{"compound": "bare Mo(110) surface", "system": "reaction Mo(PhEt)2 → C16H19Mo* + H* (by C-H scission; Mo(PhEt)2 = bis(ethylbenzene)molybdenum) at a full inhibitor layer of trimethoxy(propyl)silane (bound by Si(nPr)(OMe)3 → SiC5H13O2* + CH2O* + ½ H2; 2.0 per nm²), less one molecule per cell,, slab cell with a surface area of 1.54 nm²", "method": "optB88-vdW//r2SCAN+rVV10", "remark": "not checked against measurements", "reaction energy to the adsorbed products, relative to the separated reactants [eV]": -2.40}
{"compound": "surface dissociation step SiFI* + * → SiF* + I* on Ni/Si-terminated NiSi(111)", "method": "r2SCAN+rVV10//rev-vdW-DF2", "remark": "not checked against measurements; the surface itself rearranges; an adsorbate has partly split", "Δ_rE for separately adsorbed species [eV]": -0.72}
{"compound": "bare Ru(0001) surface", "system": "reaction AlMe2(OiPr) → C5H12AlO* + H* (by C-H scission; AlMe2(OiPr) = isopropoxodimethylaluminium), slab cell with a surface area of 1.01 nm²", "method": "RPBE//r2SCAN+rVV10", "remark": "not checked against measurements", "reaction energy to the adsorbed products, relative to the separated reactants [eV]": -1.06}
{"compound": "conversion of adsorbed CH₂C(O)O and adsorbed oxygen into adsorbed CHC(O)O and adsorbed OH on Rh(111)", "method": "RPBE//rev-vdW-DF2", "remark": "not checked against measurements", "Δ_rE for separately adsorbed species [eV]": 0.41}